SbGa2Al4P7 [Imm2] by PET-OMAD-S (machine-learned potential) => volume 21.5 Å³/atom